1. monoclinic AuS$_2$I in C2/m, No. 12, start: r²SCAN: G0W0 from r2SCAN G0W0-corrected r2SCAN minimum direct band gap 1.68 eV, difference between the direct and fundamental band gaps (G0W0 from r2SCAN) 0.71 eV
2. Na3Sc3Zr2Se10 in C2/m, start: r²SCAN: G0W0 from r2SCAN G0W0-corrected r2SCAN minimum direct band gap 1.66 eV, difference between the direct and fundamental band gaps (G0W0 from r2SCAN) 0.06 eV
3. monoclinic LaYS$_4$ in P2$_1$, No. 4, start: r²SCAN: G0W0 from r2SCAN G0W0-corrected r2SCAN minimum direct band gap 2.11 eV, difference between the direct and fundamental band gaps (G0W0 from r2SCAN) 0.74 eV
4. tetragonal Rb$_2$ZrBr$_6$ in I4/m, No. 87: G0W0 from r2SCAN G0W0-corrected r2SCAN minimum direct band gap 5.15 eV, difference between the direct and fundamental band gaps (G0W0 from r2SCAN) 0.01 eV
5. rhombohedral NaInS$_2$ in R-3m, No. 166: G0W0 from r2SCAN G0W0-corrected r2SCAN minimum direct band gap 3.54 eV, difference between the direct and fundamental band gaps (G0W0 from r2SCAN) 0.24 eV
6. SrCaNCl in R-3m, start: r²SCAN: G0W0 from r2SCAN G0W0-corrected r2SCAN minimum direct band gap 3.66 eV, difference between the direct and fundamental band gaps (G0W0 from r2SCAN) 0.00 eV
7. α-BaZn$_2$P$_2$, start: r²SCAN: G0W0 from r2SCAN G0W0-corrected r2SCAN minimum direct band gap 1.04 eV, difference between the direct and fundamental band gaps (G0W0 from r2SCAN) 0.00 eV
8. K2Ag4Se3 in C2/m, start: r²SCAN: G0W0 from r2SCAN G0W0-corrected r2SCAN minimum direct band gap 0.75 eV, difference between the direct and fundamental band gaps (G0W0 from r2SCAN) 0.00 eV
9. trigonal TlPt$_2$S$_3$ in P-3m1, No. 164: G0W0 from r2SCAN G0W0-corrected r2SCAN minimum direct band gap 1.37 eV, difference between the direct and fundamental band gaps (G0W0 from r2SCAN) 0.07 eV
10. orthorhombic Pt$_2$SBr$_2$ in Pmmm, No. 47, start: r²SCAN: G0W0 from r2SCAN G0W0-corrected r2SCAN minimum direct band gap 1.99 eV, difference between the direct and fundamental band gaps (G0W0 from r2SCAN) 0.45 eV
11. rhombohedral Ba$_4$LaSbTe$_4$ in R3m, No. 160, start: r²SCAN: G0W0 from r2SCAN G0W0-corrected r2SCAN minimum direct band gap 1.88 eV, difference between the direct and fundamental band gaps (G0W0 from r2SCAN) 0.26 eV
12. monoclinic RuPSe in P2$_1$/c, No. 14: G0W0 from r2SCAN G0W0-corrected r2SCAN minimum direct band gap 1.85 eV, difference between the direct and fundamental band gaps (G0W0 from r2SCAN) 0.15 eV
13. ReO3-type CaHfF$_6$, start: r²SCAN: G0W0 from r2SCAN G0W0-corrected r2SCAN minimum direct band gap 11.92 eV, difference between the direct and fundamental band gaps (G0W0 from r2SCAN) 0.00 eV
14. rhombohedral ScZnPO in R-3m, No. 166, start: r²SCAN: G0W0 from r2SCAN G0W0-corrected r2SCAN minimum direct band gap 1.78 eV, difference between the direct and fundamental band gaps (G0W0 from r2SCAN) 0.06 eV
15. orthorhombic Ba$_2$SrPb$_2$O$_7$ in Cmc2$_1$, No. 36, start: r²SCAN: G0W0 from r2SCAN G0W0-corrected r2SCAN minimum direct band gap 2.09 eV, difference between the direct and fundamental band gaps (G0W0 from r2SCAN) 0.02 eV
16. LiBiTe2 in R-3m, start: r²SCAN: G0W0 from r2SCAN G0W0-corrected r2SCAN minimum direct band gap 1.57 eV, difference between the direct and fundamental band gaps (G0W0 from r2SCAN) 0.00 eV
17. rhombohedral MgTeO$_3$ in R-3, No. 148, start: r²SCAN: G0W0 from r2SCAN G0W0-corrected r2SCAN minimum direct band gap 6.10 eV, difference between the direct and fundamental band gaps (G0W0 from r2SCAN) 0.39 eV
18. orthorhombic CsTbSiS$_4$ in P2$_1$2$_1$2$_1$, No. 19: G0W0 from r2SCAN (remark: 4f levels left out) G0W0-corrected r2SCAN minimum direct band gap 4.73 eV, difference between the direct and fundamental band gaps (G0W0 from r2SCAN) 0.02 eV
19. pyrite-type MgTe$_2$ in Pa-3, No. 205, start: r²SCAN: G0W0 from r2SCAN G0W0-corrected r2SCAN minimum direct band gap 2.23 eV, difference between the direct and fundamental band gaps (G0W0 from r2SCAN) 0.02 eV
20. tetragonal LaInBr$_4$ in I4$_1$/amd, No. 141, start: r²SCAN: G0W0 from r2SCAN G0W0-corrected r2SCAN minimum direct band gap 4.44 eV, difference between the direct and fundamental band gaps (G0W0 from r2SCAN) 0.31 eV
21. trigonal Ne$_2$MoS$_2$ in P-3m1, No. 164: G0W0 from r2SCAN G0W0-corrected r2SCAN minimum direct band gap 2.34 eV, difference between the direct and fundamental band gaps (G0W0 from r2SCAN) 0.58 eV
22. beta-Li$_2$TiO$_3$: G0W0 from r2SCAN G0W0-corrected r2SCAN minimum direct band gap 5.53 eV, difference between the direct and fundamental band gaps (G0W0 from r2SCAN) 0.19 eV
23. monoclinic Ba$_3$P$_{14}$ in C2, No. 5, start: r²SCAN: G0W0 from r2SCAN G0W0-corrected r2SCAN minimum direct band gap 2.54 eV, difference between the direct and fundamental band gaps (G0W0 from r2SCAN) 0.19 eV
24. cubic HfOS in P2$_1$3, No. 198: G0W0 from r2SCAN G0W0-corrected r2SCAN minimum direct band gap 5.10 eV, difference between the direct and fundamental band gaps (G0W0 from r2SCAN) 0.74 eV